Simulation summary

Formula & Symmetry & System & Method & Result \\
\hline
Hg₂GeSe₄ & I4̄, tetragonal & - & r2SCAN+rVV10 & static dielectric constant 17 \\
thallium telluride TlTe₂ & I4/mmm, tetragonal & wavelength: 633, thickness: 10 & r2SCAN+rVV10, from the optical spectrum & plasma energy of the free electrons 6.83 eV \\
MgI3(SCN) & Pmn21 & - & DFT-HSE06 & computed least direct gap 1.47 eV \\
Pa3Ir & I-42m & - & r2SCAN, from the Fermi surface & mean plasma frequency 2.04 eV \\
MgBCH & Pca2₁, orthorhombic & - & DFT-r2SCAN & formation energy -0.2 eV/atom \\
NaZnPS₄ & I4̄, tetragonal & - & G₀W₀@r2SCAN (with r2SCAN's spin-orbit coupling added) & computed least direct gap by G0W0 with spin-orbit coupling 5.04 eV; computed excess of the least direct gap over the band gap by G0W0 with spin-orbit coupling 0.12 eV \\
niobium cobalt boride Nb₂CoB₂ & P4/mbm, tetragonal & - & DFT-r2SCAN & largest atomic moment 1.70 μB; magnetisation 0.42 T; size of the spin polarisation at Fermi level 6 %; lead of parallel spins over the best other order 17.5 meV per magnetic atom \\
Zr₃B₄C & R3̄m, rhombohedral & partner: Al(111), face: (0 0 1) & a learned potential, on a structure that it relaxed and DFT didn't & work of adhesion to Al(111) by a learned potential, on a structure that it relaxed and DFT didn't 3.49 J/m²; wetting ratio with Al(111) by a learned potential, on a structure that it relaxed and DFT didn't 1.63 \\
AlB2-type YB2 & P6/mmm & - & anisotropic Eliashberg theory in PBEsol & superconducting temperature by anisotropic Eliashberg theory 0.6 K \\
Pd₂TeCl₂ & Ibam, orthorhombic & - & DFT-HSE06 & computed least direct gap 1.19 eV \\
CsGa₂Ge₃SiTe₂ & Amm2, orthorhombic & - & DFT-r2SCAN & net magnetic moment 0.0 μB/atom \\
K2TiS3 & Cmcm & - & DFT-HSE06 & net magnetic moment 0.0 μB/atom \\